Calculations on 4H-silicon carbide (P63mc (form 2) before relaxation) with MACE-MPA-0 (machine-learned potential) yield an E − E(P3m1) of 0.57 meV per atom.